{"compound": "Ge1 Pt5", "space_group": "C2/m", "method": "HSEsol", "DOS near EF (about ±0.4 eV) [states/eV per atom]": 0.533}
{"compound": "Ge1 La6 S2 Te3", "space_group": "C2/m", "method": "SCAN+rVV10", "DOS near EF (about ±0.4 eV) [states/eV per atom]": 0.442}
{"compound": "La2Pt4CuSi3", "space_group": "C222", "system": "neutral La vacancy, 40-atom cell", "method": "PBEsol", "DOS near EF (about ±0.4 eV) [states/eV per atom]": 0.565}
{"compound": "ordered W0.5Mo0.5Ge0.5Si1.5", "space_group": "P4/mmm", "system": "neutral germanium vacancy, calculated in a cell of 48 atoms", "method": "r2SCAN+D3(BJ)", "DOS near EF (about ±0.4 eV) [states/eV per atom]": 0.258}
{"compound": "cubic ZrN", "system": "silver-on-zirconium substitution, substitution level 1/27", "method": "r²SCAN", "DOS near EF (about ±0.4 eV) [states/eV per atom]": 0.286}
{"compound": "C1 Ge1 Si1", "space_group": "P-3m1", "method": "PBEsol", "DOS near EF (about ±0.4 eV) [states/eV per atom]": 0.135}
{"compound": "BaCuTe2", "space_group": "P4/nmm", "method": "PBEsol", "DOS near EF (about ±0.4 eV) [states/eV per atom]": 0.303}
{"compound": "Hf1 S2 Sn1 Te2", "space_group": "P3m1", "system": "neutral antisite tellurium on the sulfur sublattice (next to 3 Hf), calculated in a cell of 24 atoms", "method": "r2SCAN+D3(BJ)", "DOS near EF (about ±0.4 eV) [states/eV per atom]": 0.194}
{"compound": "O9 Pb1 Ti8", "space_group": "R3m", "system": "closely spaced impurity pair", "method": "r2SCAN+SOC", "DOS near EF (about ±0.4 eV) [states/eV per atom]": 0.293}
{"compound": "Ag1 Ba1 Ga6", "space_group": "P4/mmm", "system": "neutral barium vacancy, calculated in a cell of 32 atoms", "method": "r2SCAN+D3(BJ)", "remark": "doubtful: the average over energy may be far from the value at the Fermi level itself, and can even change the other way", "DOS near EF (about ±0.4 eV) [states/eV per atom]": 0.287}
{"compound": "Ga4 Ge1 Sr2 Zn3", "space_group": "P-4m2", "method": "HISS", "DOS near EF (about ±0.4 eV) [states/eV per atom]": 0.273}
{"compound": "Li2AuGe", "space_group": "F-43m", "system": "neutral Au-on-Li antisite (next to 4 Ge and 4 Li), 32-atom cell", "method": "r2SCAN+rVV10", "DOS near EF (about ±0.4 eV) [states/eV per atom]": 0.225}